[PBE] cubic BaTiO3, -4.5% biaxial strain in the (110) plane, other dimensions held: energy difference ΔE with respect to the unstrained lattice = 77.37 meV atom⁻¹, avg. in-plane stress (+ = tension) = -23.60 GPa
[PBE+D3(BJ)] trigonal Pt2S3Se in P3m1, #156: calculated bandgap energy = 0.3 eV
[vdW-DF-cx] tetragonal K2ReF4Cl2 in P4/mmm, #123, at 3 GPa: DOS spin polarization near EF = -9.77 %, largest local spin magnetic moment μ_spin = 2.337 μ_B
[PET-OMat-S (machine-learned potential)] hcp Rh in P63/mmc (remark: without LO-TO splitting): maximum zone-center phonon frequency (no LO-TO splitting) = 242 cm-1
[rSCAN] orthorhombic HfV3Si8 in Amm2, #38, -1.5% uniaxial strain along [001]: mean density of states in a window of roughly ±0.4 eV centred on EF = 0.480 states/eV per atom
[PBE] hexagonal Na2MoSe4 in P-62m, #189: V/N = 24 Å³/atom
[PBE] cubic PbGe in F-43m, #216, +1.5% biaxial strain in the (110) plane: calculated bandgap energy = 0.0 eV
[PBE] triclinic In4Ga4P5As3 in P1, #1: formation energy from the elements = -0.3 eV per atom
[PBE] InP, -1.5% biaxial strain in the (001) plane: lowest q = 0 optical phonon frequency ν_opt (minus sign if imaginary) = 288.1 cm-1
[PBE] AuCu4 in R-3m: V/N = 14 Å³/atom
[optB88-vdW] rhombohedral TlAlSSe in R3m, #160: V/N = 23 Å³/atom
[PBEsol] cubic K2GaBO4 in F-43m, #216, at 7.5 GPa: lowest q = 0 optical phonon frequency ν_opt (minus sign if imaginary) = -251.6 cm-1
[PBE] trigonal MgZnO2 in P3m1, #156, -1.5% biaxial strain in the (11-20) plane: energy difference ΔE with respect to the unstrained lattice = 3.088 meV atom⁻¹, avg. in-plane stress (+ = tension) = -2.474 GPa
[r2SCAN] Zn3InCrO6 in R3m: total magnetic moment per atom = 0.3 Bohr magnetons per atom
[EAM (force field)] orthorhombic WMo in Cmmm, #65, +2% biaxial strain in the (010) plane, other dimensions held: lowest q = 0 optical phonon frequency ν_opt (minus sign if imaginary) = 138.9 cm-1
[PBE] cubic NiFe in Pm-3m, #221: total magnetic moment per atom = 1.7 Bohr magnetons per atom [experiment: Fe0.5Ni0.5 (alloy, Fm-3m): saturation moment per atom 1.56 μB (single crystal, 300 K, disordered, volume magnetization)]